First-principles data

With DFT (PBEsol), we obtain for a Ge_Al center in alpha-lithium aluminate (R-3m) (biaxially strained by +1% in the (0001) plane ({111} in cubic notation), substituted fraction 1/13) a total spin moment m_s of the cell of 1 μ_B and a maximum local spin moment of 0.341 μ_B.

With PW91, we obtain for a neutral V_Fe center in niobium iron antimonide (F-43m) (supercell size: 24 atoms) (remark: doubtful: the moment doesn't fit the electron count, so bands are partly filled on this k-mesh) a total spin moment m_s of the cell of 1.688 μ_B and a maximum local spin moment of 0.144 μ_B.

With DFT (PBEsol), we obtain for a neutral V_Sn center (site 1 of 3) in Si7Sn3 (Cm) (supercell size: 30 atoms) (remark: doubtful) a total spin moment m_s of the cell of 0.115 μ_B and a maximum local spin moment of 0.023 μ_B.

With r2SCAN+rVV10, we obtain for a neutral N vacancy (site 7 of 8) in Si5GeN8 (Pm) (42-atom cell) (remark: doubtful) a total spin moment m_s of the cell of 1 μ_B.